P4/mmm FePt(100) on F-43m BP(110) by r2SCAN+rVV10 with HSE06 band edges (remark: this method failed a lab check: a barrier's change between two metals on one substrate) → electron barrier 1.46 eV, hole barrier 0.49 eV
1L-MoS₂–a-CaMgO₂ interface by r2SCAN with hybrid band edges (remark: a learned potential made the glass; this method failed its lab check) → electron barrier 3.368 eV, hole barrier -0.182 eV
HfSi₂/Si(111) stack, with W segregated at the interface by r2SCAN with HSE06 band edges (remark: this method failed its lab check) → electron barrier 0.46 eV, hole barrier 0.66 eV
cubic TiC(100) on top of rhombohedral In₅Cl₉(011̄2) by r2SCAN+rVV10 with HSE06 band edges (remark: this method failed a lab check: a barrier's change between two metals on one substrate) → electron barrier 0.86 eV, hole barrier 2.82 eV
NbGe2 on 4H-SiC(0001) by r2SCAN with HSE06 band edges (remark: this method failed its lab check) → electron barrier 1.39 eV, hole barrier 1.74 eV
interface between Au(111) and baddeleyite-structured HfO₂(111) by r2SCAN+rVV10 with HSE06 band edges → electron barrier 2.39 eV; vs experimental value: Au on HfO2: Schottky barrier for electrons = 3.7 eV (film, internal photoemission)
hexagonal NbN(101̄0) on top of hexagonal AlN(101̄0) by r2SCAN+rVV10 with HSE06 band edges (remark: this method failed a lab check: a barrier's change between two metals on one substrate) → electron barrier 3.73 eV, hole barrier 1.91 eV
VIr₃/AlGaN₂(0001) stack by r2SCAN with HSE06 band edges (remark: this method failed its lab check) → electron barrier 2.58 eV, hole barrier 1.61 eV